Computed values

[PBEsol] hexagonal PtIr2Cu3 [P-6m2], +2.25% biaxial strain parallel to (0001), zero out-of-plane strain: wavenumber of the lowest-lying optical phonon at the Brillouin zone centre (negative if imaginary) = 40.69 cm⁻¹
[Stillinger-Weber (force field)] trigonal Zn4S2SeTe [P3m1]: wavenumber of the lowest-lying optical phonon at the Brillouin zone centre (negative if imaginary) = 53.87 cm⁻¹
[r2SCAN] monoclinic Hf2Pt2ZnHg [C2/m], (001) plane strained biaxially by -0.8%: wavenumber of the lowest-lying optical phonon at the Brillouin zone centre (negative if imaginary) = 55.69 cm⁻¹
[MACE-MPA-0 (machine-learned potential)] monoclinic Mg2Cd2Hg2TeS5 [C2], +1.5% uniaxial deformation along [010]: wavenumber of the lowest-lying optical phonon at the Brillouin zone centre (negative if imaginary) = 11.18 cm⁻¹
[HSE06] tetragonal Hf2Pd [I4/mmm]: wavenumber of the lowest-lying optical phonon at the Brillouin zone centre (negative if imaginary) = 109.2 cm⁻¹
[r2SCAN] rhombohedral Cu4LiI5 [R-3m]: wavenumber of the lowest-lying optical phonon at the Brillouin zone centre (negative if imaginary) = -43.67 cm⁻¹
[PET-OMAD-S (machine-learned potential)] Hf2NbGe [P4/mmm]: wavenumber of the lowest-lying optical phonon at the Brillouin zone centre (negative if imaginary) = 92.82 cm⁻¹
[PBEsol] m-HfO2: wavenumber of the lowest-lying optical phonon at the Brillouin zone centre (negative if imaginary) = 118.3 cm⁻¹, direction-averaged lattice contribution to the thermal conductivity at 300 K = 12.91 W/(m·K), directionally averaged lattice thermal conductivity at 300 K without isotope scattering = 12.96 W/(m·K); vs observed: thermal conductivity = 1.14 W/(m K) (monoclinic)